DFT results

monoclinic Bi8Ga15IrO36 (P2, no. 3) by r²SCANh → formation energy per atom -1.78 eV per atom